DFT results

r2SCANh gives P2Se5 (P21/c) a formation energy from the elements of -0.1 eV atom⁻¹. Experiment gives PtS (P42/mmc) a formation enthalpy of -82.5 kJ/mol, or -0.428 eV/atom (298 K). rev-vdW-DF2 gives PtS (P42/mmc) a formation energy from the elements of -0.4 eV atom⁻¹. Measurements on Tl2Te (C2/c) find a formation enthalpy of -19.2 kcal/mol (298 K). rVV10 predicts that Tl2Te (C2/c) has a formation energy from the elements of -0.3 eV atom⁻¹. PBE0 gives omeiite (OsAs2) a formation energy from the elements of -0.4 eV atom⁻¹.